Formula, System, Theory, Remark, Bader charge on O in the ground state [e], "QTAIM charge of O in the presence of the core hole, including the hole's charge [e]"
amorphous SiO2 surface at a coverage of 4.1 OH per nm², "surface O atom (bonded to Si; accepting an H bond from N, accepting an H bond from O; 0.4 Å below the adsorbate-free surface's top heavy atom) beside reacted SiMe3(NEt2) (turned into C7H20NSi (with H from the slab, with no bond to the surface)), coverage 0.69 × 10¹⁴ cm⁻²", r2SCAN on r2SCAN+rVV10 geometries, "one small patch, and a learned potential made the glass; the surface is metastable, as it has a lower form; other products may be lower", -1.52, -0.85